formula; system; theory; remark; binding energy of the Rh 3d5/2 photoemission line (zero at the Fermi level, calibrated using one measured line) [eV]; rhodium 3d5/2 core-electron binding energy shift (ΔCEBE) from the same level in the substrate [eV]
bare Rh(111) slab; "surface Rh atom (bonded to H and 9 Rh; level with the adsorbate-free surface's top heavy atom; one of 2 alike) beside reacted SiHCl3 (split into Cl2Si (on Rh), H (on Rh) and Cl (on Rh)), coverage = 1.01/nm2"; PBEsol ΔSCF on r²SCAN+rVV10 geometries; "its lab check passed, but had no case like this; other products may be lower"; 306.72; -0.50